When the gas-phase reaction HfCpCl3 + Si(OCH3)(OSiH3)3 → Hf(CH3O)Cl3 + Si(OSiH3)3(cyclo[CHCHCHCHCH]) (second reactant: a molecular model of a methoxy group; surface modeled: silica) is calculated with ωB97X-D3(BJ) (remark: another of the model's groups binds in the highest saddle, which may lie too low), the ΔZPE‡ (singlet, relative to separated reactants) is 3.7 kJ mol⁻¹.
When B trapped at a vacancy of Mo in Mo3Si (space group Pm-3n) is calculated with DFT (r2SCAN) (remark: not checked against measurements), the log10 of the vacancy concentration per host atom required to trap 50% of the B at 100 °C is -46.0, the log10 of the vacancy concentration per host atom required to trap 50% of the B at 400 °C is -25.7 and the log10 of the vacancy concentration per host atom required to trap 50% of the B at 800 °C is -16.3.
We ran DD-PBE0 on HSE06 geometries on C incorporated on the O sublattice adjacent to Mg incorporated on the Hf sublattice in baddeleyite-type hafnium oxide (charge -1, spin 1/2, on the O site with 3 Hf at a mean 2.08 Å, about C1 symmetry, nucleus: O with 4 Hf at 2.11 to 2.28 Å, 2.54 Å from the atom with the most spin) (remark: this charge is never the stable one; the sign means little, as η is near 1) and found that its quadrupolar coupling constant χ of oxygen-17 is -1.08 MHz.
We ran DFT (r2SCAN) on a suspended (10$\bar{1}$0)-oriented film, 0.78 nm in thickness, of Al$_3$Cu$_2$ (space group P$\bar{3}$m1) (7-atomic-layer slab, Al termination on both surfaces, 300 K, current ∥ [1$\bar{2}$10]) (remark: not checked against measurements) and found that its width-normalised Sharvin conductance G$_{Sh}$/W is 9.05 G₀/nm, its area-specific ballistic conductance G$_{bal}$/A is 0.899 ×10¹⁵ S/m², its ballistic conductance per unit area relative to bulk is 1.64 and its σ/σ$_{bulk}$ (same constant τ) is 1.44.
We ran r²SCAN+rVV10 on P42/nmc tetragonal ZrO$_2$, Ba on 6.25% of cation sites, compensating O vacancies on 3.12% of O sites (in-plane lattice fixed to the polar phase's (111) plane at -2% biaxial strain, most stable orientation of this phase, one Zr$_{30}$Ba$_2$O$_{62}$ special quasirandom structure) (remark: this method missed its lab check; the tetragonal cell is distorted, and is tetragonal only on average) and found that its ΔE vs. polar Pca21 film is -21.0 meV per formula unit.
When tantalum nitride (space group P$\bar{6}$2m) (ε-phase, [0001] tension, all other stress components relaxed) is calculated with RPBE (remark: past the first instability in r2SCAN), the true axial stress σ$_t$ under 35% tensile strain is 68.8 GPa, the true axial stress σ$_t$ under 37.5% tensile strain is 68.3 GPa and the true axial stress σ$_t$ under 40% tensile strain is 67.2 GPa.
We ran harmonic transition-state theory on r²SCAN+rVV10//rev-vdW-DF2 on the reaction MoCl4* + SiH3* → MoCl3* + SiH3Cl* on Mo/Si-terminated tetragonal MoSi2(110) (remark: the same calculation in rev-vdW-DF2 missed its lab check on barriers) and found that its log10 of the site-normalized forward rate constant in s⁻¹ at unit coverages, 200 °C is 4.7, its log10 of the site-normalized forward rate constant in s⁻¹ at unit coverages, 300 °C is 6.2, its log10 of the site-normalized forward rate constant in s⁻¹ at unit coverages, 400 °C is 7.3 and its log10 k$_b$ (s⁻¹ per site, unit coverages) at 300 °C is 9.2.
We ran HSE06 on r²SCAN geometries on Ta on Si's site at the Si core of the 30° Shockley partial in SiC (space group F-43m) (Burgers vector 1/6⟨112⟩, line along ⟨110⟩, glide plane (111), core structure: glide set, with its core atoms paired along the line, one defect per 12.3 Å of line) (remark: not checked against measurements) and found that its ground-state charge of the core-segregated defect with E$_F$ at the middle of the band gap is 1 e, its equilibrium charge state q in the bulk for E$_F$ = E$_{VBM}$ + E$_g$/2 is 1 e and its core-site defect level (+1/0) above bulk E$_v$ is 2.19 eV.